{"formula": "matlockite-type CaFCl", "case": "under 2 GPa pressure", "xc": "DFT (PBEsol)", "volume change [%]": -3.064}